DFT results

[r²SCAN] tetragonal Co5Cu2Al7 in #123, Ir-on-Co substitution (site 2 of 3), doped with 20% iridium (remark: doubtful: the cells may be in different spin or electronic states, so their differences needn't come from the stated change): density of states within about 0.4 eV of the Fermi level = 0.292 states/eV per atom
[vdW-DF3-opt1] monoclinic PdTe5 in #10: density of states within about 0.4 eV of the Fermi level = 0.436 states/eV per atom
[GGA-PBEsol] Ta2Nb2Mn in I4/mmm, neutral Ta vacancy, 25-atom cell: density of states within about 0.4 eV of the Fermi level = 1.045 states/eV per atom
[GGA-PBEsol] cubic IrRhIn2 in #225, Co-on-Ir substitution, on 1 of 8 sublattice sites: density of states within about 0.4 eV of the Fermi level = 0.507 states/eV per atom, spin polarisation near the Fermi level = 1.32 %, largest spin moment on one atom = 0.817 μB
[HSE] monoclinic La3Pd5Si in #12, Cu-on-Pd substitution (12-fold site), on 1 of 20 sublattice sites: density of states within about 0.4 eV of the Fermi level = 0.395 states/eV per atom
[r²SCAN] Ti8FeCo3In4 in P1: density of states within about 0.4 eV of the Fermi level = 0.807 states/eV per atom, energy of mixing from Ti2CoIn and Ti2FeIn in the C2/m structure = 3.430 meV/atom
[HSE] orthorhombic Ba2Pt3CuGe4 in #21, Co-on-Pt substitution (4-fold site), on 1 of 9 sublattice sites: density of states within about 0.4 eV of the Fermi level = 0.406 states/eV per atom
[optB88-vdW] trigonal Sc3RuGa3Ge2 in #157, Ti-on-Sc substitution, on 1 of 9 sublattice sites: density of states within about 0.4 eV of the Fermi level = 0.347 states/eV per atom